Task: estimate the vdW-DF result for a (11-20)-oriented Ti4SiC2Sb surface (space group P-6m2) (film thickness 6.2 Å) (remark: doubtful: it includes the strain energy of another functional's geometry).
Answer: surface energy 1.80 J/m²